DFT results

[DFT (r2SCAN)] Cs1 Sb1 Te2 (space group R3m): formation enthalpy = -0.61 eV atom⁻¹